Task: estimate the HSE06 ΔSCF on r²SCAN+rVV10 geometries result for an N atom (in C2H6N; bonded to 2 C, and to Si of the surface) of reacted Ta(NMe2)5 (split into C6H18N3Ta (on Si) and 2 × C2H6N (on Si)) on clean Si(100)-p(2×2) surface with asymmetric dimers (coverage 0.85 × 10¹⁴ cm⁻²) (remark: not checked against measurements; other products may be lower).
Answer: core-level N 1s binding-energy shift (relative to N bonded to 2 C and Ta in gaseous Ta(NMe2)5, a mean over 5 such atoms) 0.46 eV